DFT results

Calculations on TiBr4 adsorbed on α-cristobalite SiO2(101) with 4.9 single silanols per nm² (coverage 0.61 per nm², intact) with rev-vdW-DF2//r2SCAN+rVV10 (remark: the same calculation in r2SCAN+rVV10 missed its lab check) yield an adsorption energy, defined as E(adsorbate/surface) − E(surface) − E(free adsorbate) of -0.53 eV.